Sn2Cd6S7Se (P3m1)
functional: hybrid DFT (HSE06)
onset of strong absorption (10 per μm): 2.334 eV
reflectance at 589 nm: 23.81 %
refractive index at 589 nm: 2.900
extinction coefficient at 589 nm: 0.131
refractive index at 193 nm: 2.091
extinction coefficient at 193 nm: 1.636

Mg2As2O7 (C2/m), on the lattice of Mg2Ta2O7
functional: TPSS
onset of strong absorption (10 per μm): 4.115 eV
reflectance at 589 nm: 9.228 %
refractive index at 589 nm: 1.873
extinction coefficient at 589 nm: 0.000
refractive index at 193 nm: 1.840
extinction coefficient at 193 nm: 0.509

ordered Hf0.5Zr0.5Si2C3 (Cm, No. 8)
functional: SG4
onset of strong absorption (10 per μm): 2.138 eV
reflectance at 589 nm: 37.80 %
refractive index at 589 nm: 4.142
extinction coefficient at 589 nm: 0.442
refractive index at 193 nm: 2.381
extinction coefficient at 193 nm: 1.665

PbMg2Cl6 (P-31m), +2.25% shear strain between [1-100] and [11-20]
functional: DFT (r2SCAN)
onset of strong absorption (10 per μm): 4.812 eV
reflectance at 589 nm: 10.02 %
refractive index at 589 nm: 1.926
extinction coefficient at 589 nm: 0.000
refractive index at 193 nm: 1.713
extinction coefficient at 193 nm: 1.310